According to HISS, As3 Ga2 In2 N1 in Cm, #8 has an energy of mixing from Ga4NAs3 and In4NAs3 in the Cm structure of -19.22 meV/atom.